DFT results

r2SCAN+rVV10//rev-vdW-DF2 gives Ni(111) slab with adsorbed atomic C (remark: the same calculation in rev-vdW-DF2 missed its lab check) a formation energy relative to CH4(g) and H2(g) of 2.24 eV. DFT (r2SCAN) gives an In atom (with a share of the trapped electrons; neighbours O at 2.08, 2.11, 2.12 and 2.63 Å; nearest metal In at 2.68 Å; 3.21 Å from the defect) at interstitial H (charge -1; as a hydroxyl; nearest metals Ga at 2.5 Å, Zn at 2.7 Å, In at 3.0 Å, In at 3.2 Å and Zn at 3.6 Å) in amorphous InGaZnO4 (remark: a learned potential made the glass; metals trap two of the electrons, and in HSE06 such forms are almost never as stable as charge +1; includes a lasting rearrangement of the glass) a n_s(defect) − n_s(no defect) within the same atom's sphere of 0.11. ωB97M-V//ωB97X-D3(BJ) predicts that the gas-phase EI fragmentation pathway Mo(CO)3(PF3) + e⁻ → [Mo(CO)2(PF3)]⁺ + CO + 2e⁻ (remark: not checked against measurements; far from the other functionals) has a thermochemical threshold E_th(0 K) of 9.24 eV. ωB97X-D3(BJ) predicts that gaseous W(CO)5(N2) (name: pentacarbonyl(dinitrogen)tungsten) has a shortest distance from the central tungsten atom to a ligand carbon atom of 2.008 Å, a center-to-ligand d_max(W–C) of 2.064 Å, a central atom–ligand distance d(W–N) of 2.165 Å, a narrowest C–W–C angle of 89 °, a largest carbon–tungsten–carbon bond angle of 179 ° and a smallest ∠(C–W–N) of 91 °. DD-RSH-CAM predicts that zirconium-site silicon in hafnium zirconate (P2_1) (atomically ordered alloy) (remark: this charge state isn't settled) has a nearest-neighbour Si–O distance, charge state -2 of 1.74 Å and a displacement of Si from the lattice site in charge state -2 of 0.53 Å. HSE06+rVV10 on r2SCAN+rVV10 geometries predicts that single calcium adatom on suspended monolayer GaSe without defects (remark: the same calculation in r2SCAN+rVV10 missed its lab check) has an E_ads at the most favorable site, referenced to the isolated atom, positive for binding of 1.49 eV and a transition-state energy for penetration relative to the free atom of -0.12 eV. rev-vdW-DF2 predicts that CH3CH2C adsorbed on Al-terminated γ-TiAl(110) has a minimum adsorbate–surface C–Ti distance of 2.09 Å, a minimum adsorbate–surface C–Al distance of 2.10 Å, a largest C-C bond length inside the adsorbate of 1.55 Å and a longest intra-adsorbate C-H bond length of 1.12 Å. DFT (LDA) predicts that tetragonal (P42/nmc) HfO2 doped with 3.12 at.% Ce (cation basis) (zero stress, one Hf31CeO64 special quasirandom structure (SQS)) (remark: not checked against measurements) has a mean optical dielectric constant of 5.32. B2GP-PLYP-D3(BJ)//ωB97X-D3(BJ) predicts that the gas-phase dissociation Ni(OH) → Ni + OH (remark: not checked against measurements; the double hybrid and the other functionals disagree; spin-contaminated; an electronic state is unsure) has a bond dissociation energy (BDE) at 0 K of 2.55 eV. RPBE ΔSCF on r2SCAN+rVV10 geometries predicts that a Co atom (bonded to 7 C, and to Si and Ti of the surface) of intact adsorbed CoCp(CO)2 on bare TiSi2 (001) substrate (C54 phase) (adsorption density 0.64 nm⁻²) (remark: its lab check passed, but had no case like this; the thin slab distorts; the surface is metastable, as it has a lower form; its calibration, in a metal, may not carry over; at best metastable, as a reacted form is lower; a bond of the surface opens; less sure for a transition metal in a compound) has a Co 2p3/2 core-level binding energy relative to E_F (calibrated against one experimental peak) of 779.39 eV. HSE06 on r2SCAN geometries gives an O atom (neighbours Ga at 1.91 Å (which has 4 O), Zn at 2.05 Å (4 O), Zn at 2.09 Å (4 O), In at 2.22 Å (4 O); 3.13 Å from the defect) at an O vacancy (charge +1; the missing O was bonded to 2 In and 1 Ga; nearest metals Ga at 1.7 Å, In at 2.1 Å, In at 2.4 Å, Ga at 3.4 Å and Zn at 3.5 Å) in a-InGaZnO (In:Ga:Zn = 3:1:2) (remark: a learned potential made the glass; this form is never the stable one in HSE06) a s-orbital spin population in the atom's PAW sphere of 0.006 electrons and a p component of the local spin magnetization in the PAW sphere of 0.040 electrons. r2SCAN with HSE06 band edges predicts that nitrogen-site boron in sinoite (disilicon dinitride oxide) (remark: such peaks were too low in GaN) has a luminescence band maximum for radiative capture of an electron by the defect with charge 0 of 2.62 eV.